Relaxed structures from a DFT study of InMe3 adsorbed on bare tetragonal W2N(001), of the β-Mo2N type

They can include metastable forms and reference structures, such as a clean host or a free molecule. Learned potentials proposed many of the starting structures, and made any amorphous part.

A slab (C3H9InN32W64), relaxed in vdW-DF2 with the first 48 atoms held:
109
Lattice="12.4571 0 0 0 12.4571 0 0 0 27.7911" pbc="T T F"
W 3.115 0 5.146
W 9.343 0 5.146
W 0 3.115 5.146
W 6.228 3.115 5.146
W 3.115 6.228 5.146
W 9.343 6.228 5.146
W 0 9.343 5.146
W 6.228 9.343 5.146
N 4.671 1.557 5.294
N 10.9 1.557 5.294
N 1.557 4.671 5.294
N 7.786 4.671 5.294
N 4.671 7.786 5.294
N 10.9 7.786 5.294
N 1.557 10.9 5.294
N 7.786 10.9 5.294
W 0 0 5.441
W 6.228 0 5.441
W 3.115 3.115 5.441
W 9.343 3.115 5.441
W 0 6.228 5.441
W 6.228 6.228 5.441
W 3.115 9.343 5.441
W 9.343 9.343 5.441
W 1.557 1.557 7.164
W 7.786 1.557 7.164
W 4.671 4.671 7.164
W 10.9 4.671 7.164
W 1.557 7.786 7.164
W 7.786 7.786 7.164
W 4.671 10.9 7.164
W 10.9 10.9 7.164
N 3.115 0 7.311
N 9.343 0 7.311
N 0 3.115 7.311
N 6.228 3.115 7.311
N 3.115 6.228 7.311
N 9.343 6.228 7.311
N 0 9.343 7.311
N 6.228 9.343 7.311
W 4.671 1.557 7.458
W 10.9 1.557 7.458
W 1.557 4.671 7.458
W 7.786 4.671 7.458
W 4.671 7.786 7.458
W 10.9 7.786 7.458
W 1.557 10.9 7.458
W 7.786 10.9 7.458
W 6.239 12.455 9.242
N 7.773 1.545 9.322
W 6.214 6.208 9.266
W -0.001 0.002 9.374
N 1.56 1.551 9.356
W 3.117 3.131 9.414
W 9.335 3.084 9.433
N 4.68 4.671 9.361
N 10.912 4.662 9.357
W 0.014 6.229 9.36
N 1.564 7.795 9.357
N 7.771 7.76 9.359
W 9.358 9.328 9.4
W 3.131 9.364 9.441
N 4.695 10.91 9.37
N 10.889 10.905 9.357
W 9.338 0.065 9.701
W 6.269 3.1 9.706
W 12.453 3.11 9.667
W 3.089 6.207 9.668
W 9.358 6.242 9.656
W 0.009 9.36 9.663
W 6.243 9.368 9.673
W 3.098 12.429 9.699
W 4.736 1.491 11.273
W 10.971 1.525 11.336
W 1.512 4.73 11.327
W 7.741 4.762 11.308
W 10.948 7.726 11.321
W 7.655 10.942 11.337
W 1.455 10.952 11.321
N 6.22 0.019 11.446
W 1.619 1.624 11.428
W 4.553 4.551 11.44
W 10.849 4.669 11.423
N 6.248 6.203 11.447
W 4.79 7.736 11.357
W 1.584 7.804 11.427
W 10.848 10.879 11.425
W 7.911 7.967 11.468
W 7.92 1.711 11.579
W 4.516 10.733 11.588
N 12.453 0.023 11.67
N 9.413 3.171 11.742
N 0.001 6.216 11.662
N 2.998 9.294 11.726
N 9.445 9.373 11.702
N 3.084 3.088 11.76
In 6.372 9.089 13.653
C 4.107 11.387 13.715
H 3.278 12.104 13.714
C 7.792 1.598 13.788
H 7.003 0.905 14.1
H 8.731 1.247 14.231
H 7.568 2.574 14.232
H 4.958 11.893 14.183
H 3.801 10.572 14.378
C 6.288 9.647 15.82
H 6.526 10.706 15.919
H 5.289 9.451 16.206
H 7.022 9.046 16.354
